We ran HSE06+SOC on hole carriers in BiRhS (P213, #198) and found that its thermoelectric power at 900 K and a carrier density of 1e+18 cm⁻³ is 261 μV K⁻¹, its thermoelectric power at 900 K and a carrier density of 1e+19 cm⁻³ is 420 μV K⁻¹, its thermoelectric power at 900 K and a carrier density of 1e+20 cm⁻³ is 282 μV K⁻¹ and its thermoelectric power at 900 K and a carrier density of 1e+21 cm⁻³ is 112 μV K⁻¹.

We ran r²SCAN+rVV10 on stibnite Sb2S3 (Pnma) (at 300 K) and found that its median v_g of heat-carrying phonons along the direction of lowest κ is 1.3 km/s and its median lifetime of the phonons responsible for heat conduction along the hardest heat-flow direction is 29 ps.

We ran DFT (r2SCAN) on Ba2CuAu (Pmc21, #26) and found that its energy of the highest-frequency phonon mode is 14 meV.

We ran DFT (r2SCAN) on LiScS2 (R-3m, #166) (temperature: 300 K) and found that its median velocity of phonons carrying heat along the best-conducting direction is 2.7 km/s and its median phonon scattering time for heat-carrying modes in the direction of best heat conduction is 4.1 ps.